Computed values

crystal	symmetry	case	method	remark	result	expt.
the reaction SiO* → O* + Si* on Al-terminated θ-CuAl2(001)	-	-	r2SCAN+rVV10//rev-vdW-DF2	not checked against measurements	energy of reaction with all species adsorbed separately -1.39 eV	-
bare tungsten(110)	-	reaction HfCp(NMe2)3 → C11H22HfN3* + H* (by C-H scission; HfCp(NMe2)3 = (cyclopentadienyl)tris(dimethylamido)hafnium) at a full inhibitor layer of N,N-dimethylaniline (bound by PhNMe2 → C8H10N* + ½ H2; 2.0 per nm²), less one molecule per cell,, 1.48 nm² cell	optB88-vdW//r2SCAN+rVV10	not checked against measurements	apparent barrier (transition state vs. separated reactants) -1.31 eV; activation barrier from the adsorbed state 0.45 eV; inhibitor-induced shift in transition-state energy (inhibited minus uninhibited surface, each at its best site) 1.21 eV; reaction energy from the separated reactants to the adsorbed products -2.46 eV	-
zinc-blende GeSi	F-43m	Sr on Si's site	r2SCAN with HSE06 band edges	-	max. stable charge state q 1 e	-
zinc-blende AlP	F4̄3m	In_Al, neutral	r2SCAN + T-matrix and Boltzmann transport	this method missed its lab check	number density of defects degrading the 300 K lattice thermal conductivity by 10% 2.8e+18 per cm³; number density of defects degrading the 300 K lattice thermal conductivity by 50% 7.2e+19 per cm³	-
*RuCl₂(CO)₃ + *O → *RuCl₂(CO)₂ + *CO₂ on Ru(0001)	-	-	optB88-vdW//rev-vdW-DF2	this method puts whole depositions too far uphill	energy of reaction with all species adsorbed separately 0.82 eV	-
hydroxylated α-Al2O3(0001), with 15.3 bridging OH per nm²	-	band of the Al-O stretch of OH bonded to two Al and Hf (mixed with the motion of the slab's own bonds; bend of OH bonded to two Al; the lower in wavenumber of 2 such; one mode per cell) at the reacting site after the step O-H* + O-HfCl3* → (O)2HfCl2* + HCl (earlier: HfCl4 binds at O-H and loses Cl as HCl), 1.4 nm² cell	rev-vdW-DF2	the product may have lower forms	⟨d⟩ of the stretching bonds 1.883 Å	-
the gas-phase dissociative ionization e⁻ + TeO2 → TeO + O⁺ + 2 e⁻	-	-	PBE0-D3(BJ)//ωB97X-D3(BJ)	not checked against measurements	0 K thermochemical limit for the reaction 17.34 eV	-
gas-phase dissociation InMe3(C2H4) → InMe2(C2H4) + CH3	-	-	ωB97M-V//ωB97X-D3(BJ)	not checked against measurements	ΔE_diss(0 K) 2.73 eV	-
BH(a) → B(a) + H(a) dissociation step on the Mo(321) facet	-	-	optB88-vdW//rev-vdW-DF2	the same calculation in rev-vdW-DF2 missed its lab check	activation energy (Ea) relative to the adsorbed reactant state 0.42 eV	-
diamond cubic Si	Fd-3m	Na on Si's site	hybrid DFT (HSE06)	-	(+1/0) thermodynamic transition level above the valence band edge 0.43 eV; (+1/0) thermodynamic transition level below the conduction band edge 0.71 eV	Si (Fd-3m): defect level below the conduction band 0.0315 eV (for Na, donor, electrical)
(111) surface of iridium with 25% of its fcc hollows occupied by oxygen in a 2×2 superstructure	-	surface Ir atom (bonded to 9 Ir, and to Br of the adsorbate; 1.2 Å below the adsorbate-free surface's top heavy atom) beside intact adsorbed Br2, coverage 0.98 per nm²	RPBE ΔSCF on r2SCAN+rVV10 geometries	at best metastable, as a reacted form is lower	BE(Ir 4f7/2) relative to the Fermi edge with single-line experimental calibration 60.48 eV; Ir 4f7/2 binding energy shift relative to the substrate peak -0.33 eV	-
gaseous Zr(vinyl)(OMe)3	-	name: trimethoxo(vinyl)zirconium	ωB97X-D3(BJ)	-	E_ZPE 4.514 eV	-